DFT results

hybrid DFT (HSE06) predicts that TiRbSe3 [P-1] has a theoretical band gap of 1.4 eV.

DFT (r2SCAN) predicts that cubic CsMgPO4·6H2O has a theoretical band gap of 5.3 eV.